First-principles data

Crystal & Case & Theory & Remark & Shortest bond length F-W (to the surface) [Å] & Longest bond length F-W (to the surface) [Å] & Height above the adsorbate-free surface's top heavy atom [Å] \\
\hline
bare W(110) & F atom (bonded to 3 W of the surface; one of 2 alike) of reacted ClF3 (split into Cl (on W) and 3 × F (on W)), coverage 0.88 per nm² & r2SCAN+rVV10 & other products may be lower & 2.10 & 2.56 & 1.5 \\